## (1 0 1) NbRh surface in No. 123, slab thickness = 6.8 Å
DFT-r2SCAN results
near-Fermi-level density of states (DOS, window half-width ≈ 0.2 eV): 1.102 states/eV per atom

## Zr<sub>3</sub>S<sub>2</sub>Se<sub>4</sub>, freestanding sheet
TASK results
IP: 6.27 eV

## Rh<sub>2</sub>ZnIn<sub>2</sub> in No. 127
SevenNet-l3i5 (machine-learned potential) results
volume per atom: 17.8 A^3/atom

## W2Mo7Pt3 in Pm, Ta substituting for W (site 2 of 2), 1 in 4
DFT-r2SCAN results
near-Fermi-level density of states (DOS, window half-width ≈ 0.4 eV): 0.811 states/eV per atom

## (1 1 0) Cs<sub>2</sub>AgFeCl<sub>6</sub> surface in No. 225, slab thickness = 14.3 Å
DFT-HSE06 results
remark: not the ground state
surface energy γ: 0.17 J/m²

## (1 0 0) AlB<sub>2</sub>P<sub>2</sub>As surface in No. 119, slab thickness = 3.4 Å
DFT-r2SCAN results
surface energy γ: 0.77 J/m²

## MgRh<sub>2</sub>Zn in No. 123, neutral antisite Mg on the Zn sublattice, 32 atoms/cell
DFT-r2SCAN results
near-Fermi-level density of states (DOS, window half-width ≈ 0.4 eV): 0.705 states/eV per atom

## (0 0 1) SrZnCl<sub>4</sub> surface in No. 88, slab thickness = 14.3 Å
DFT-HSE06 results
average nearest-neighbour interatomic distance: 2.405 Å
slab thickness d between the centres of the outermost atoms: 13.31 Å
minimum distance between any two atoms: 2.277 Å

## Sc<sub>2</sub>Ir<sub>3</sub>Rh<sub>3</sub>B<sub>4</sub> in No. 10, Ru substitutional on Ir (site 1 of 2), site fraction 1/6
DFT-r2SCAN results
remark: doubtful
net spin magnetisation per cell: 1.008 μB

## InGa<sub>7</sub>As<sub>8</sub> in No. 6, neutral interstitial H, 32 atoms/cell
DFT-HSE06 results
calculated width of the largest electronic gap close to E<sub>F</sub>: 0.756 eV
calculated energy separation between the highest filled and lowest empty states: 0.000 eV

## Sr<sub>2</sub>Pd<sub>4</sub>GeAs<sub>3</sub> in No. 115, neutral missing Pd atom (site 3 of 3), 30-atom cell, μ<sub>i</sub> = μ<sub>i</sub>(pure element)
r²SCAN+rVV10 results
remark: doubtful: it includes the strain energy of another functional's geometry
E<sub>form</sub>: 1.44 eV

## MnNiF6 in R-3, (11-20) surface, 4.9 Å film
r²SCAN+rVV10 results
largest local spin magnetic moment μ<sub>spin</sub>: 3.185 μB

## TaN in No. 109
DFT-PBEsol results
calculated band gap: 0.55 eV
experiment: TaN (ε, hexagonal B35): band gap 0 eV (a metal, no gap)

## Ta5WRu6 in Immm
DFT-HSE06 results
near-Fermi-level density of states (DOS, window half-width ≈ 0.4 eV): 0.397 states/eV per atom

## Mo<sub>5</sub>Se<sub>9</sub>Te in No. 8, freestanding sheet, 2-layer stack
r²SCAN+D3(BJ) results
cleavage energy E<sub>cl</sub>: 0.45 J/m²

## (1 0 0) SrAg<sub>4</sub>Ge<sub>2</sub> surface in No. 65, slab thickness = 4.4 Å
DFT-r2SCAN results
surface energy γ: 0.93 J/m²

## LaSm<sub>3</sub>N<sub>4</sub> in No. 221
DFT-r2SCAN results
remark: doubtful: the cell and its end members may not have kept one structure
ΔE<sub>mix</sub> vs. Fm-3m SmN and Fm-3m LaN: -76.95 meV per atom

## NbV<sub>2</sub>Ru<sub>6</sub>Zn<sub>3</sub> in No. 71
PET-OMAD-S (machine-learned potential) results
aggregate shear-wave velocity V<sub>S</sub>: 3.007 km/s
Debye temperature (elastic): 421.9 K

## Ti<sub>6</sub>IrGe<sub>2</sub> in No. 189, neutral interstitial O, 27 atoms/cell
DFT-r2SCAN results
greatest distance moved by any host atom: 0.265 Å

## ZrPdSi in No. 62, Ga substitutional on Si, site fraction 1/8
DFT-HSE06 results
calculated energy separation between the highest filled and lowest empty states: 0.000 eV

## (11-20) Sr<sub>2</sub>AgO<sub>2</sub>Br surface in No. 166, slab thickness = 8.0 Å
PET-OMat-S (machine-learned potential) results
surface energy γ: 0.55 J/m²

## (11-20) InSn<sub>2</sub>Te<sub>3</sub> surface in No. 164, slab thickness = 6.6 Å
MS1 results
remark: doubtful
near-Fermi-level density of states (DOS, window half-width ≈ 0.2 eV): 0.326 states/eV per atom

## Cd<sub>3</sub>Hg<sub>2</sub>S<sub>4</sub>Te in No. 44
Stillinger-Weber (force field) results
lowest ω<sub>opt</sub>(Γ) (< 0 if imaginary): 44.26 cm⁻¹

## CoTeI in No. 59, freestanding sheet, 1-layer
DFT-HSE06 results
calculated band gap: 0.00 eV

## Cd2MgZnSTe3 in Cm
BEEF-vdW results
remark: doubtful: it includes the strain energy of another functional's geometry
ΔE<sub>mix</sub> vs. P3m1 Cd<sub>2</sub>Zn<sub>2</sub>STe<sub>3</sub> and P3m1 Cd<sub>2</sub>Mg<sub>2</sub>STe<sub>3</sub>: 2.755 meV per atom

## TaFeP in No. 62
DFT-PBEsol results
ΔH<sub>f</sub>: -0.96 eV/atom

## Mg2LaZn2 in I4/mmm
PET-OMat-S (machine-learned potential) results
ΔH<sub>f</sub>: -0.25 eV/atom

## (10-10) Cu<sub>3</sub>Sn surface in No. 194, slab thickness = 4.8 Å
DFT-HSE06 results
work function: 4.33 eV

## delafossite AgInO<sub>2</sub> in No. 166, Sb substitutional on In, site fraction 1/7
r²SCAN+rVV10 results
substitution energy: 2.00 eV

## BaMg2Ga6 in Immm, (100) surface, 4.3 Å film
DFT-HSE06 results
near-Fermi-level density of states (DOS, window half-width ≈ 0.2 eV): 0.253 states/eV per atom

## (1 0 0) La<sub>2</sub>AgSn<sub>2</sub> surface in No. 127, slab thickness = 15.2 Å
DFT-r2SCAN results
surface energy γ: 0.94 J/m²

## FeAl<sub>3</sub>Si<sub>2</sub> in No. 60, Os substitutional on Fe, site fraction 1/4
r²SCAN+rVV10 results
substitution energy: -0.82 eV